At the DFT-r2SCAN level, TaNb<sub>14</sub>Pd (Cmmm, orthorhombic) shows a hyperbolic spectral bandwidth Δ(ħω) of 0.00 eV and a mean ε2 over 800–2500 nm (interband only, no Drude term) of 55.
At the DFT-r2SCAN level, Hf3Cu4Zn2 (C2/m) shows a hyperbolic spectral bandwidth Δ(ħω) of 0.00 eV and a mean ε2 over 800–2500 nm (interband only, no Drude term) of 34.
At the DFT-r2SCAN level, YNb<sub>4</sub>N<sub>6</sub> (Cmcm, orthorhombic) shows a hyperbolic spectral bandwidth Δ(ħω) of 0.33 eV and a mean ε2 over 800–2500 nm (interband only, no Drude term) of 20.
At the DFT-r2SCAN level, Y<sub>2</sub>AgAl (P4/mmm, tetragonal) shows a hyperbolic spectral bandwidth Δ(ħω) of 0.00 eV and a mean ε2 over 800–2500 nm (interband only, no Drude term) of 16.
At the DFT-r2SCAN level, Ba<sub>3</sub>Ni<sub>2</sub>Ga<sub>9</sub> (Immm, orthorhombic) shows a hyperbolic spectral bandwidth Δ(ħω) of 0.00 eV and a mean ε2 over 800–2500 nm (interband only, no Drude term) of 35.
At the DFT-r2SCAN level, La2Ag3ZnIn4 (P-4m2) shows a hyperbolic spectral bandwidth Δ(ħω) of 0.00 eV and a mean ε2 over 800–2500 nm (interband only, no Drude term) of 29.
At the DFT-r2SCAN level, YZnGa (P-6m2, hexagonal) shows a hyperbolic spectral bandwidth Δ(ħω) of 0.00 eV and a mean ε2 over 800–2500 nm (interband only, no Drude term) of 19.
At the DFT-r2SCAN level, Y<sub>8</sub>Rh<sub>3</sub>Pt<sub>2</sub> (Cmmm, orthorhombic) shows a hyperbolic spectral bandwidth Δ(ħω) of 0.00 eV and a mean ε2 over 800–2500 nm (interband only, no Drude term) of 25.
According to DFT-r2SCAN, SrAu<sub>2</sub>Sn<sub>2</sub> (C2/m, monoclinic) has a hyperbolic spectral bandwidth Δ(ħω) of 0.00 eV and a mean ε2 over 800–2500 nm (interband only, no Drude term) of 16.
At the DFT-r2SCAN level, Mg<sub>3</sub>NiIn<sub>3</sub>Ge<sub>2</sub> (P-62m, hexagonal) shows a hyperbolic spectral bandwidth Δ(ħω) of 0.10 eV and a mean ε2 over 800–2500 nm (interband only, no Drude term) of 31.
At the DFT-r2SCAN level, Ba<sub>2</sub>Pt<sub>4</sub>CuGe<sub>3</sub> (P-4m2, tetragonal) shows a hyperbolic spectral bandwidth Δ(ħω) of 0.00 eV and a mean ε2 over 800–2500 nm (interband only, no Drude term) of 28.
According to DFT-r2SCAN, CaRu<sub>4</sub>B<sub>4</sub> (P4<sub>2</sub>/nmc, tetragonal) has a hyperbolic spectral bandwidth Δ(ħω) of 0.00 eV and a mean ε2 over 800–2500 nm (interband only, no Drude term) of 33.